First-principles data

Task: estimate the GGA-PBEsol result for Hf4Pd2AgAu5 (I4mm, #107).
Answer: mean atomic volume 17.5 Å^3/atom

Q: What does r²SCAN give for HgIn2PbCl4 (C2/m, #12)?
A: The mean atomic volume is 30.0 Å^3/atom.

Task: estimate the HSE result for a (101)-oriented Nb5Al3 surface (I4/mcm, #140) (film thickness 11.3 Å).
Answer: calculated bandgap energy 0.00 eV

Q: What does r²SCAN give for B_C (site 1 of 2) in Hf5C4O (C2/m, #12) (1/12 substitution)?
A: The density of states within about 0.4 eV of the Fermi energy is 0.189 states/eV per atom.